Calculated properties

| Formula | Space group | System | Functional | Average DOS within approximately ±0.2 eV of the Fermi level [states/eV per atom] |
|---|---|---|---|---|
| gamma-MoNi₃ | - | (001) face, film thickness 4.4 Å | AM05 | 0.783 |
| LaRhNP | P4/nmm | (100) face, film thickness 7.8 Å | r²SCAN | 0.563 |